Simulation summary

Q: What does r2SCAN give for CeLi2S3 in C2/c?
A: The energy of formation is -1.77 eV per atom.

Task: estimate the r2SCAN result for Co3U2Ge in P63/mmc.
Answer: energy of formation -0.27 eV per atom

Task: estimate the r2SCAN result for In21Pd10Pr4 in C2/m.
Answer: energy of formation -0.64 eV per atom

Task: estimate the r2SCAN result for Sn6AgBa2 in P-3m1.
Answer: energy of formation -0.43 eV per atom

Task: estimate the r²SCAN+rVV10 result for Bi2Ni in Pnma.
Answer: energy of formation 0.01 eV per atom

Task: estimate the r²SCAN+rVV10 result for C14H12N2O in P-1.
Answer: energy of formation -0.08 eV per atom

Q: What does r²SCAN+rVV10 give for FrIn3Cl8 in P-3m1?
A: The energy of formation is -1.44 eV per atom.

Task: estimate the r²SCAN+U result for CaFeSnP3O12 in R3c.
Answer: energy of formation -2.50 eV per atom

Q: What does r²SCAN+rVV10 give for Bi2TlAu2Rb3 in Pm?
A: The energy of formation is -0.36 eV per atom.

Task: estimate the r2SCAN result for Cu2CaSrSb2 in P-3m1.
Answer: energy of formation -0.81 eV per atom

Q: What does r²SCAN+rVV10 give for CuRb2Fr2O2 in C2/m?
A: The energy of formation is -0.99 eV per atom.

Task: estimate the r2SCAN result for SrYb(OH)2Br2 in P3m1.
Answer: energy of formation -2.14 eV per atom

Task: estimate the r²SCAN+rVV10 result for KYP2Se6 in P212121.
Answer: energy of formation -0.94 eV per atom

Task: estimate the r2SCAN result for SrPmAl3O7 in Cmm2.
Answer: energy of formation -3.43 eV per atom

Task: estimate the r2SCAN result for Sc2Ni2Ge in Immm.
Answer: energy of formation -0.66 eV per atom

Q: What does r²SCAN+U give for FeZr2F11 in Ibam?
A: The energy of formation is -3.55 eV per atom.

Task: estimate the r2SCAN result for Ir2LaGe in I41/amd.
Answer: energy of formation -0.87 eV per atom

Task: estimate the r2SCAN result for NiCoMg2Ge2 in Ibam.
Answer: energy of formation -0.28 eV per atom

Task: estimate the r2SCAN result for Ti4Rh3Cu4 in Immm.
Answer: energy of formation -0.46 eV per atom

Task: estimate the r2SCAN result for NiFeSrAs2 in I-4m2.
Answer: energy of formation -0.69 eV per atom

Task: estimate the r2SCAN result for Ga4Cu2La3 in Cm.
Answer: energy of formation -0.58 eV per atom

Q: What does r²SCAN+U+rVV10 give for MnAl2I6Br2 in C2/m?
A: The energy of formation is -0.89 eV per atom.

Q: What does r2SCAN give for AuV2TaN in P4/mmm?
A: The energy of formation is -0.70 eV per atom.

Q: What does r2SCAN give for SrBa3Ge2 in Ibam?
A: The energy of formation is -0.60 eV per atom.